Calculated properties

Pt4Ir [I4/m] by HSE (remark: without LO-TO splitting) -> highest optical phonon frequency at Γ 179 1/cm